* amorphous SiO2 film surface with an areal OH density of 4.1/nm², reaction O-H* + SiMe3(NMe2) → O-SiMe3* + HNMe2 (SiMe3(NMe2) = (dimethylamino)trimethylsilane), 1.45 nm² supercell: ωB97M-V//r2SCAN+rVV10 (remark: r2SCAN+rVV10 missed its lab check on barriers; one patch of a glass that a learned potential made; the saddle may be that of another motion; the slab has a lower form) reaction barrier from the adsorbed state 0.51 eV, TS energy relative to separated reactants -0.55 eV